Computed values

monoclinic SnSi₅ (space group C2/m, #12) was studied in PBE (remark: doubtful: it includes the strain energy of another functional's geometry), where its formation energy from the elements equals 0.1 eV atom⁻¹.

Within PBEsol, cubic In₃La (space group Pm-3m, #221) is found to have a formation energy from the elements of -0.5 eV atom⁻¹. Measurements on it find a formation enthalpy of -49.94 kcal/mol, or -0.5414 eV/atom (AuCu3 type, 298 K, DTA).